Simulation summary

compound	system	method	remark	zero phonon line (hole capture at charge 0) [eV]	relaxation energy (hole capture at charge 0) [eV]	mean phonon energy (hole capture at charge 0) [meV]	lower bound on the Huang Rhys factor (hole capture at charge 0)	classical barrier to nonradiative capture (hole capture at charge 0) [eV]	emission peak if radiative (hole capture at charge 0) [eV]
orthorhombic Sc2Mo3O12	vanadium substitutional on Sc	r²SCAN with HSE06 band edges	further charges may be stable	2.79	0.76	99	7.7	1.35	2.03